Computed values

With LAK, we obtain for Ni$_{2}$Ge [P4/nmm, no. 129] (+2% biaxial strain in the (001) plane) an average DOS within approximately ±0.2 eV of the Fermi level of 0.275 states/eV per atom.
Calculations on Ag7Al [Fmmm] (+3% shear strain between [010] and [100]) with r2SCAN yield an average DOS within approximately ±0.2 eV of the Fermi level of 0.272 states/eV per atom, an energy difference ΔE with respect to the unstrained lattice of 2.355 meV per atom and a shear stress of 1.516 GPa.
Calculations on Nb$_{6}$FeBi$_{2}$ [P$\bar{6}$2m, no. 189] (-3% biaxial strain in the (11-20) plane) with r2SCAN+rVV10+SOC yield an average DOS within approximately ±0.2 eV of the Fermi level of 0.706 states/eV per atom.
Calculations on Mg$_{3}$Y$_{4}$Co$_{2}$ [P2/m, no. 10] with HSE06 yield an average DOS within approximately ±0.2 eV of the Fermi level of 0.560 states/eV per atom.
Calculations on L12 TiPd$_{3}$ with r2SCAN+SOC yield an average DOS within approximately ±0.2 eV of the Fermi level of 0.496 states/eV per atom.
With r2SCAN, we obtain for Gd$_{2}$AgZn [P4/mmm, no. 123] (+1% biaxial strain in the (001) plane) an average DOS within approximately ±0.2 eV of the Fermi level of 0.728 states/eV per atom, an avg. Fermi velocity v$_{F}$ of 3.545 10⁵ m/s, a spin polarization P close to the Fermi level of 18.50 %, a maximum atom-resolved spin moment of 6.947 μ_B, an energy difference ΔE with respect to the unstrained lattice of 1.039 meV per atom and a mean in-plane stress (negative in compression) of 0.850 GPa.
With vdW-DF-cx, we obtain for Mn$_{2}$Co$_{3}$NiAu$_{2}$N [Fmm2, no. 42] (-2.25% biaxial strain in the (001) plane) an average DOS within approximately ±0.2 eV of the Fermi level of 0.807 states/eV per atom, a spin polarization P close to the Fermi level of -31.20 % and a maximum atom-resolved spin moment of 2.966 μ_B.
Calculations on Mn$_{2}$NiMg$_{3}$ [P4/mmm, no. 123] (on the lattice of Mn2NiAl3) with PBEsol+SOC yield an average DOS within approximately ±0.2 eV of the Fermi level of 0.580 states/eV per atom, a maximum atom-resolved spin moment of 2.649 μ_B and a largest orbital moment magnitude on any atom of 0.022 μ_B.